Within r2SCAN on HSE06 geometries, Ga_Mg-H_i in B1 MgO (charge -1, spin 1/2, about C3v symmetry, nucleus: O with 5 Mg at 1.94 to 2.24 Å and 1 H at 2.08 Å, 2.29 Å from the atom with the most spin, mean of 3 alike) (remark: this charge is never the stable one) is found to have a ¹⁷O CQ of 2.05 MHz and a spin-up minus spin-down electron count in the atom's Voronoi cell of 0.029 electrons.
Within r2SCAN on HSE06 geometries, N_O-Na_Zn in wurtzite ZnO (charge -1, spin 1/2, about C3v symmetry, nucleus: O with 4 Zn at 1.96 to 1.99 Å, 3.29 Å from the atom with the most spin, mean of 6 alike) is found to have a ¹⁷O CQ of -0.37 MHz and a spin-up minus spin-down electron count in the atom's Voronoi cell of -0.001 electrons.
W on In's site in InGaZnO4 [P2/m] (Ga and Zn ordered in rows, charge +1, spin 1, on the In site with 6 O at a mean 2.19 Å, about C2h symmetry, nucleus: O with 1 Ga at 1.95 Å and 3 In at 2.20 to 2.24 Å, 3.99 Å from the atom with the most spin, mean of 2 alike) was studied in r2SCAN on HSE06 geometries (remark: sensitive to the k-mesh), where its ¹⁷O CQ equals -1.60 MHz and its spin-up minus spin-down electron count in the atom's Voronoi cell equals 0.011 electrons.
S_O in HfZrO4 [Pc] (polar orthorhombic phase, Hf and Zr in alternate (001) planes, charge +3, spin 1/2, on the O site with 2 Hf and 1 Zr at a mean 2.11 Å, about C1 symmetry, nucleus: O with 2 Hf at 2.01 to 2.14 Å and 2 Zr at 2.23 to 2.33 Å, 4.15 Å from the atom with the most spin) was studied in r2SCAN on HSE06 geometries (remark: this charge is never the stable one), where its ¹⁷O CQ equals -1.46 MHz and its spin-up minus spin-down electron count in the atom's Voronoi cell equals 0.020 electrons.
Within PBEsol on HSE06 geometries, Sc_Zr-Ta_Zr in baddeleyite (ZrO2) (charge +1, spin 1/2, about C1 symmetry, nucleus: O with 3 Zr at 2.06 to 2.16 Å, 2.73 Å from the atom with the most spin) (remark: the sign means little, as η is near 1) is found to have a ¹⁷O CQ of 0.89 MHz.
V_O-V_O in beta-Ga2O3 [C2/m] (charge +1, spin 1/2, on the O site with 3 Ga at a mean 1.91 Å and the O site with 3 Ga at a mean 1.87 Å, about C1 symmetry, nucleus: O with 4 Ga at 1.91 to 2.08 Å, 4.23 Å from the atom with the most spin) was studied in r2SCAN on HSE06 geometries (remark: this charge is never the stable one), where its ¹⁷O CQ equals -2.60 MHz and its spin-up minus spin-down electron count in the atom's Voronoi cell equals 0.029 electrons.
Within r2SCAN on HSE06 geometries, Si_Y-H_i in cubic Y2O3 [Ia-3] (charge +1, spin 1/2, on the Y site with 6 O at a mean 2.28 Å, about C1 symmetry, nucleus: O with 1 Si at 1.66 Å and 3 Y at 2.37 to 2.68 Å, 1.66 Å from the atom with the most spin) (remark: this charge is never the stable one) is found to have a ¹⁷O CQ of -3.54 MHz and a spin-up minus spin-down electron count in the atom's Voronoi cell of 0.050 electrons.
N_O-Y_Ge in α-quartz GeO2 (charge +1, spin 1/2, about C1 symmetry, nucleus: O with 2 Ge at 1.79 to 1.81 Å and 1 Y at 2.81 Å, 2.85 Å from the atom with the most spin) was studied in r2SCAN on HSE06 geometries (remark: a lower, rearranged state exists), where its ¹⁷O CQ equals -9.01 MHz and its spin-up minus spin-down electron count in the atom's Voronoi cell equals 0.002 electrons.
Within r2SCAN on HSE06 geometries, F_O-Si_Hf in monoclinic HfO2 (charge 0, spin 1/2, on the O site with 3 Hf at a mean 2.08 Å, about C1 symmetry, nucleus: O with 1 Si at 1.72 Å and 2 Hf at 2.12 to 2.13 Å, 1.72 Å from the atom with the most spin) (remark: the sign means little, as η is near 1) is found to have a ¹⁷O CQ of -2.39 MHz.
P_Si-Ti_Hf in hafnon (HfSiO4) (charge -1, spin 1, about Cs symmetry, nucleus: O with 1 P at 1.51 Å and 1 Hf at 2.13 Å, 2.73 Å from the atom with the most spin) was studied in r2SCAN on HSE06 geometries, where its ¹⁷O CQ equals -5.87 MHz and its spin-up minus spin-down electron count in the atom's Voronoi cell equals 0.025 electrons.
Within r2SCAN on HSE06 geometries, Ga_Si-Ge_Si in low quartz (SiO2) (charge +1, spin 1, about C1 symmetry, nucleus: O with 1 Ge at 1.83 Å and 1 Ga at 1.95 Å, with the most spin) is found to have a ¹⁷O CQ of -10.5 MHz and a spin-up minus spin-down electron count in the atom's Voronoi cell of 0.762 electrons.
Within r2SCAN on HSE06 geometries, Ga_Sn-N_O in rutile SnO2 (charge -1, spin 1/2, about C2v symmetry, nucleus: O with 3 Sn at 2.04 to 2.09 Å, 2.71 Å from the atom with the most spin) is found to have a ¹⁷O CQ of 5.96 MHz and a spin-up minus spin-down electron count in the atom's Voronoi cell of 0.000 electrons.
Al_Ti-Ga_Ti in rutile TiO2 [P42/mnm] (charge -1, spin 1/2, about C1 symmetry, nucleus: O with 2 Ti at 1.89 to 1.99 Å and 1 Al at 1.94 Å, 2.69 Å from the atom with the most spin, mean of 2 alike) was studied in DD-PBE0 on HSE06 geometries (remark: this charge is never the stable one; the sign means little, as η is near 1), where its ¹⁷O CQ equals -1.79 MHz.
Mo on Al's site in α-Al2O3 [R-3c] (charge 0, spin 3/2, about C3 symmetry, nucleus: O with 3 Al at 1.82 to 1.97 Å and 1 Mo at 2.03 Å, 2.03 Å from the atom with the most spin, mean of 3 alike) was studied in r2SCAN on HSE06 geometries, where its ¹⁷O CQ equals 2.09 MHz and its spin-up minus spin-down electron count in the atom's Voronoi cell equals 0.107 electrons.
Cd_Ti in antiferrodistortive SrTiO3 (charge -1, spin 1/2, about C1 symmetry, nucleus: O with 2 Ti at 2.02 to 2.09 Å, 1 O at 2.24 Å and 2 Sr at 2.64 to 2.80 Å, with the most spin) was studied in r2SCAN on HSE06 geometries (remark: this charge is never the stable one; some of the distortion may be the host's own), where its ¹⁷O CQ equals -6.78 MHz and its spin-up minus spin-down electron count in the atom's Voronoi cell equals 0.452 electrons.
Within r2SCAN on HSE06 geometries, Mg_In-Ti_In in c-In2O3 (charge +1, spin 1/2, on the In site with 6 O at a mean 2.18 Å and the In site with 6 O at a mean 2.19 Å, about C1 symmetry, nucleus: O with 1 Ti at 1.93 Å and 3 In at 2.32 to 2.48 Å, 2.25 Å from the atom with the most spin) (remark: a lower, rearranged state exists) is found to have a ¹⁷O CQ of -3.95 MHz and a spin-up minus spin-down electron count in the atom's Voronoi cell of 0.318 electrons.